DFT results

Ga4As3N [P-43m]
functional: LAK
calculated band gap: 0.00 eV

Ti2TaNbC4 [Pmm2]
functional: MACE-MPA-0 (machine-learned potential)
formation energy: -0.79 eV per atom

BSi2As [I-42d], in the BSi2P lattice
functional: r2SCAN
mean distance to the nearest neighbour: 2.069 Å
mean distance from the As site to its 4 nearest neighbours: 2.340 Å

Cs3Ag2Cl [P4/mmm]
functional: HSE06
remark: without LO-TO splitting
highest zone-center phonon frequency: 99 cm⁻¹